* alpha-cristobalite SiO2 (101) surface carrying 4.9 × 10¹⁴ NH2/cm², band of the C-C stretch of CH3 bonded to C (mixed with the N-C stretch of CH3 bonded to N; the higher in wavenumber of 2 such; 2 modes per cell) at the reacting site after the step N-H* + Hf(NEtMe)4 → N-Hf(NEtMe)3* + HNEtMe, 1.6 nm² cell: r2SCAN+rVV10 (remark: one of several forms of this termination; the product may have lower forms) average length of the stretching bonds 1.521 Å, Cartesian interatomic force constant along the bond 18.4 eV/Å², band composition (share of the assigned motion) 35 %